When interstitial H near the interface of nitrided SiO2 on Si0.75Ge0.25(110) strained to Si (9.5 Å into the Si0.75Ge0.25 from interface 1, bonded to 2 Si at charge +1, bonded to 1 Si at charge -1, Fermi level at the VBM of Si0.75Ge0.25, against H2 molecules) is calculated with HISS (remark: one site in one model; not checked against measurements), the defect formation energy in charge state +1 is 0.89 eV, the defect formation energy in charge state 0 is 1.85 eV and the defect formation energy in charge state -1 is 2.40 eV.
We ran r²SCAN molecular dynamics on the recoil ejection of H from the surface of initially bare α-quartz SiO2(0001), closed by siloxane bridges, then modified (added HCl: 7.0 per nm²) (kick along the outward normal to the H atom and not to its ligands, which has 1 H-Cl bond to the surface or its ligands and lies 0.05 Å below the highest atom, 1.44 nm² cell at 0 K) (remark: not checked against measurements; a weaker kick sends it skimming sideways, and might free it in the end; from the kinematics of one elastic head-on hit from behind, so not a sputtering threshold) and found that its min. He ion impact energy for threshold recoil is 9.31 eV, its min. Ne ion impact energy for threshold recoil is 33.0 eV, its min. Ar ion impact energy for threshold recoil is 62.3 eV, its min. Kr ion impact energy for threshold recoil is 127 eV, its min. Xe ion impact energy for threshold recoil is 198 eV and its threshold electron energy for knock-on ejection is 2.74 keV.